| Formula | Symmetry | Functional | Result |
|---|---|---|---|
| intermetallic Co3PdNi6 | P2_1/m, No. 11 | r2SCAN meta-GGA | magnetic moment 1.0 μ_B/atom |
| Gd3CuO6 (gadolinium copper oxide) | P-1, No. 2 | r2SCAN meta-GGA | shear modulus (VRH average) 58.97 GPa; polycrystalline Young's modulus (Hill) 154.8 GPa; maximum site-projected spin moment 6.913 μB; ν_VRH 0.313; vL (polycrystal) 5.255 km/s; S-wave velocity of the polycrystalline material 2.741 km/s |